Computed values

Crystal & Space group & Method & Result \\
\hline
MgRh$_2$S$_4$ & Fd$\bar{3}$m, no. 227 & HSE06 & calculated minimum direct band gap 2.25 eV; calculated E$_g$^SOC 2.16 eV \\
BiScTe$_3$ & R3m, no. 160 & HSE06 & calculated minimum direct band gap 1.45 eV \\